DFT results

crystal; space group; case; theory; remark; magnetization M [μB per atom]
ScTiFe2Re2; Imm2, orthorhombic; -; DFT-HSE06; doubtful; 0.83
Co3In2B2; Cmmm, orthorhombic; -; r2SCAN+rVV10; -; 0.42
Ba2CuAuO4; P4/mmm, tetragonal; (100)-plane biaxial strain: -3%; DFT (LDA); -; 0.00
NiRhF6; R-3, rhombohedral; (0001)-plane biaxial strain: -1.2%; MS0; -; 0.38